- monoclinic ZnBa2O2Br2 (C2/m, monoclinic): DFT-HSE06 (remark: without LO-TO splitting) top optical phonon 686 cm⁻¹
- rhombohedral barium selenide (R3m, rhombohedral): DFT-HSE06 density 4.935 g/cm³, mean distance to the nearest neighbour 3.303 Å, lattice constant a 4.582 Å, lattice constant c 24.02 Å, mean distance from the Se site to its 6 nearest neighbours 3.317 Å [observed: BaSe (cubic, Fm-3m): density = 5.02 g/cm³ (298 K)]